DFT results

We ran r2SCAN+U shifted to the HSE06 gap on ZnMn2GaO6 (P1) and found that its n(0) is 2.50, its electronic dielectric constant is 6.25, its real part of the complex refractive index at 589 nm is 2.78, its double refraction at long wavelengths is 0.056, its birefringence at 589 nm is 0.463 and its E_onset (direct absorption, α = 1/μm) is 1.65 eV.
When La2MgCu4Si3 (P-4m2) is calculated with r2SCAN meta-GGA, the shear modulus μ is 56.3 GPa, the tensile modulus is 142 GPa, the negative ratio of transverse to axial strain is 0.26, the volumetric mass density is 5.97 g/cm³, the modulus of hydrostatic compression is 97.2 GPa and the universal anisotropy is 0.36.